At the HSE12 level, Y substituting for Ca (16-fold site) in Ca3Au2Ga7 (C2/m) (1 in 9) shows a DOS near E_F (about ±0.4 eV) of 0.271 states/eV per atom.
According to optB88-vdW, a neutral vacant Nb site in WNb2CN2 (P-6m2, no. 187) (24 atoms per supercell) has a DOS near E_F (about ±0.4 eV) of 0.244 states/eV per atom.
At the r2SCAN+rVV10 level, orthorhombic copper germanium selenide shows a DOS near E_F (about ±0.4 eV) of 0.161 states/eV per atom.
According to r2SCAN, AlGa3N2As2 (P3m1, no. 156) has a DOS near E_F (about ±0.4 eV) of 0.097 states/eV per atom.
At the r2SCAN level, an In-on-Mo substitution in D019 Ir3Mo (substituted fraction x = 1/6) shows a DOS near E_F (about ±0.4 eV) of 0.496 states/eV per atom.
According to LDA, an Ag-on-Au substitution (3-fold site) in Au4Y3Si4 (Immm, no. 71) (25% Ag doping) has a DOS near E_F (about ±0.4 eV) of 0.401 states/eV per atom.
At the HSE06 level, SnCuScSe2Te (Cmcm, no. 63) (remark: doubtful: the average over energy may be far from the value at the Fermi level itself, and can even change the other way) shows a DOS near E_F (about ±0.4 eV) of 0.027 states/eV per atom.
According to r2SCAN, neutral antisite Sr on the Ca sublattice (site 2 of 3) in Ag6Ca5Sr (P2/m, no. 10) (24 atoms per supercell) has a DOS near E_F (about ±0.4 eV) of 0.661 states/eV per atom.